{"compound": "NaNiScF6", "space_group": "P-31c", "method": "r2SCAN+U", "NV (300 K) [cm⁻³]": 3.6e+21, "valence-band separation Ev1 − Ev2 within the VBM spin channel [eV]": 0.00, "energy spacing ΔE between the α- and β-spin valence-band tops [eV]": 0.17}
{"compound": "Na2SrPuS4", "space_group": "P2/m", "method": "r2SCAN", "NV (300 K) [cm⁻³]": 1.5e+20, "valence-band separation Ev1 − Ev2 within the VBM spin channel [eV]": 0.00, "energy spacing ΔE between the α- and β-spin valence-band tops [eV]": 0.35}